| Compound | Functional | Remark | Surface migration energy by the hopping mechanism, easiest direction [eV] |
|---|---|---|---|
| isolated Mo adatom on Cu(111) under 1.5% biaxial tensile strain | PBEsol | not checked against measurements | 0.021 |
| single Cu adatom on one layer of pseudomorphic Re on Ru(0001) | r2SCAN+rVV10 | not checked against measurements; the added element's arrangement is assumed | 0.138 |